Calculated properties

r²SCAN predicts that Co4GaGe5 (P-3m1) has a formation energy from the elements of -0.01 eV atom⁻¹.

r2SCAN+rVV10 gives $\mathrm{O_{i}}$ in Sr$_5$Nb$_2$O$_{10}$ (strontium niobium oxide) (#7) a binding energy (BE) of one additional O atom of 0.81 eV, a relaxation volume Ω$_{rel}$ of an interstitial oxygen atom of 2.3 Å³ and a change in total magnetic moment of the cell on adding one O atom of 0.00 μB.

r²SCAN predicts that the (0001) surface plane of Li$_2$WN$_2$ (lithium tungsten nitride) (#194) has an E$_{surf}$ of 0.12 J/m².

r2SCAN+rVV10 predicts that the Sr-Ag compound Sr$_{20}$Ag$_{33}$ (#8) has a density ρ of 6.03 g/cc, an E$_{hull}$ (compound itself excluded from the hull) of 29 meV per atom, a cohesive energy of 2.94 eV atom⁻¹ and an electronic density of states at the Fermi level N(E$_F$) of 0.39 per eV per atom.

RPBE gives the (101) surface plane of Ru$_3$GaAs$_2$ (ruthenium gallium arsenide) (#62) an adsorption energy of atomic carbon at the GGA-RPBE level of 2.02 eV.

r2SCAN+rVV10 predicts that a (101)-oriented indium(I) iodide surface (#63) has an E$_{surf}$ of 0.23 J/m².

r²SCAN predicts that the (130) surface plane of Ti$_4$GaN$_2$ (titanium gallium nitride) (#63) has an electron work function of 3.83 eV.

When OsP4 (P21/c) is measured, the band gap is 0.4 eV (r, CdP4 type, powder, 300 to 500 K, thermal gap, twice the resistivity activation energy, resistivity vs temperature). HSE predicts that α-osmium tetraphosphide (#14) has a calculated band-gap energy of 1.27 eV.

r²SCAN gives the (100) surface of Nb3S5 (P42/n) an E$_{surf}$ of 0.42 J/m².

r²SCAN predicts that Rb7InBr4F4 (R3m) has a density ρ of 3.77 g/cc, an E$_{hull}$ (compound itself excluded from the hull) of 98 meV per atom and a cohesive energy of 3.26 eV atom⁻¹.

r²SCAN predicts that PbY$_2$O$_5$ (lead yttrium oxide) (#62) has a mean atomic volume of 14.2 Å³ per atom.

r2SCAN+rVV10 predicts that Ba5Ru2O9Cl2 (P63/mmc) has a bulk modulus K of 60 GPa.

r2SCAN+rVV10 gives Li$_3$BiO$_3$ (lithium bismuth oxide) (#148) a calculated band-gap energy of 2.94 eV.

r²SCAN predicts that CeLaN$_5$PSc (#69) has a formation energy from the elements of -1.55 eV atom⁻¹.

r²SCAN predicts that the (011) surface plane of Sr-Zn compound SrZn$_2$ (#74) has an electron work function of 2.35 eV.

r²SCAN gives CoRuSi$_2$ (cobalt ruthenium silicide) (#4) (remark: the magnetic order is undecided) a largest local moment of 1.05 μB, a volume magnetization μ$_{0M}$ of 0.00 T and a ferromagnetic stabilization energy relative to the lowest competing magnetic order of -1 meV per magnetic atom.